DFT results

We ran rev-vdW-DF2 on a neutral Pt vacancy (VPt) in trigonal PtAs (P-3m1) (36-atom cell) and found that its electronic DOS in a window of about ±0.4 eV centered on the Fermi energy is 0.425 states/eV per atom.

When Ti substituting for Zr (next to 12 Al, 3 Y and 1 Zr) in YZr3Al8 (P3m1) (11.1% Ti) is calculated with rev-vdW-DF2, the electronic DOS in a window of about ±0.4 eV centered on the Fermi energy is 0.435 states/eV per atom.

When a neutral Ba vacancy in BaIrRhP2 (I-4m2) (25-atom cell) is calculated with PBEsol, the electronic DOS in a window of about ±0.4 eV centered on the Fermi energy is 0.470 states/eV per atom.

When a neutral Sn vacancy (VSn) in tetragonal NbPt6Sn (P4/mmm) (32-atom cell) is calculated with PBEsol, the electronic DOS in a window of about ±0.4 eV centered on the Fermi energy is 0.492 states/eV per atom.

When Ti3TaRu3Co (P4mm) is calculated with r2SCAN, the electronic DOS in a window of about ±0.4 eV centered on the Fermi energy is 0.374 states/eV per atom, the spin polarization P close to the Fermi level is 31.26 % and the largest on-site spin moment is 1.658 Bohr magnetons.

When a neutral Si vacancy (VSi) (8-fold site) in trigonal Co7Ge2Si2 (P3m1) (33-atom cell) is calculated with r2SCAN, the electronic DOS in a window of about ±0.4 eV centered on the Fermi energy is 0.795 states/eV per atom, the spin polarization P close to the Fermi level is -39.38 %, the cell spin magnetic moment is 19.93 Bohr magnetons and the largest on-site spin moment is 2.088 Bohr magnetons.

When a neutral vanadium vacancy (Vac_V) in hexagonal V2Fe3Ge (P63/mmc) (36-atom cell) is calculated with r2SCAN (remark: doubtful), the electronic DOS in a window of about ±0.4 eV centered on the Fermi energy is 0.737 states/eV per atom, the spin polarization P close to the Fermi level is 4.79 %, the cell spin magnetic moment is 29.19 Bohr magnetons and the largest on-site spin moment is 2.303 Bohr magnetons.

When a neutral As vacancy (VAs) (site 1 of 2) in monoclinic Y6As3TeS2 (C2/m) (36-atom cell) is calculated with PBEsol (remark: doubtful: it relaxed to a cell whose proportions differ from the given one's by over 8%), the electronic DOS in a window of about ±0.4 eV centered on the Fermi energy is 0.378 states/eV per atom.

We ran optB88-vdW on orthorhombic Pd13In3 (Amm2) and found that its electronic DOS in a window of about ±0.4 eV centered on the Fermi energy is 0.825 states/eV per atom.

When a Cd-on-Ni substitution (CdNi) in B20 nickel monosilicide (P213) (1 in 16) is calculated with r2SCAN (remark: doubtful: the average over energy may be far from the value at the Fermi level itself, and can even change the other way), the electronic DOS in a window of about ±0.4 eV centered on the Fermi energy is 0.396 states/eV per atom.

We ran EV93 on a Co-on-Cu substitution (CoCu) (site 2 of 2) in tetragonal Cu3SiTe4 (I-42m) (1 in 12) and found that its electronic DOS in a window of about ±0.4 eV centered on the Fermi energy is 0.427 states/eV per atom, its spin polarization P close to the Fermi level is 3.23 %, its cell spin magnetic moment is 2.333 Bohr magnetons and its largest on-site spin moment is 1.971 Bohr magnetons.

We ran LAK on tetragonal Ta3TiC4 (I4/mmm) and found that its electronic DOS in a window of about ±0.4 eV centered on the Fermi energy is 0.293 states/eV per atom.

When a La-on-Ca substitution (LaCa) in tetragonal CaYPd6 (P4/mmm) (1 in 4) is calculated with mBEEF, the electronic DOS in a window of about ±0.4 eV centered on the Fermi energy is 0.671 states/eV per atom.

When a Re-on-Al substitution (Re_Al) (site 2 of 2) in D022 vanadium trialuminide (1 in 27) is calculated with LAK, the electronic DOS in a window of about ±0.4 eV centered on the Fermi energy is 0.390 states/eV per atom.

We ran HSE06 on a neutral Cu-on-Te antisite (next to 3 Cu and 1 W) in Cu6NbWTe8 (P-4m2) (32-atom cell) and found that its electronic DOS in a window of about ±0.4 eV centered on the Fermi energy is 0.164 states/eV per atom.

When a Ti-on-Ca substitution (TiCa) in hexagonal CaCo3Ga2 (P6/mmm) (1 in 6) is calculated with SOGGA, the electronic DOS in a window of about ±0.4 eV centered on the Fermi energy is 1.106 states/eV per atom, the spin polarization P close to the Fermi level is -47.86 %, the cell spin magnetic moment is 11.94 Bohr magnetons and the largest on-site spin moment is 1.000 Bohr magnetons.